DFT results

One impact of a neutral 6.8 eV Xe atom on clean (111) surface of platinum (incidence angle 45° from the surface normal, impact parameters 0.97 and 1.34 Å to two top-layer Pt atoms, slab at 0 K, at peak force on the projectile) was studied in RPBE on r²SCAN geometries (remark: not checked against measurements; one trajectory, not a mean), where its potential energy relative to the slab at rest and the projectile at infinity equals 3.73 eV.